Computed values

DFT-LDA gives GaRh₃Mg₃ (1 1 0) (Cmmm, no. 65) a γ_surf of 1.5 J/m².
r²SCAN predicts that the (130) surface of Ti4N (Cmmm) has a γ_surf of 2.1 J/m².